Q: What does PET-OMAD-S (machine-learned potential) give for rhombohedral ordered Ge0.625Si0.375 (R3m) (remark: without LO-TO splitting)?
A: The highest Γ-point phonon frequency is 396 cm⁻¹.

Q: What does GGA-PBEsol give for tetragonal ScPtAu (I4mm)?
A: The near-Fermi-level density of states (DOS, window half-width ≈ 0.2 eV) is 0.498 states/eV per atom, the ⟨v_F⟩ is 4.812 10⁵ m/s, the G_Hill is 42.37 GPa, the Hill-averaged Young's modulus is 116.4 GPa, the c11 is 171.4 GPa and the c12 is 154.7 GPa.

Task: estimate the GGA-PBEsol result for Cs2SrF4 (I4/mmm) (at 1 GPa).
Answer: minimum optical phonon frequency ω_min at the Γ point (imaginary modes negative) 14.00 cm⁻¹

Task: estimate the PET-OMAD-S (machine-learned potential) result for tetragonal Mo2RhCu (P4/mmm).
Answer: cell volume per atom 13.8 Å³ per atom

Task: estimate the SCAN result for orthorhombic AcBr2I (Cmcm) (uniaxial strain ∥ [010]: +2%).
Answer: computed band-gap energy 3.27 eV

Task: estimate the r²SCAN result for orthorhombic Ag2HgSnS2Se2 (Fmm2).
Answer: E_form -0.30 eV/atom

Task: estimate the GGA-PBEsol result for tetragonal LiCoBr4 (I-4).
Answer: cell volume per atom 28.7 Å³ per atom

Q: What does SevenNet-l3i5 (machine-learned potential) give for monoclinic In2PbBr2I2 (C2/m)?
A: The cell volume per atom is 41.5 Å³ per atom.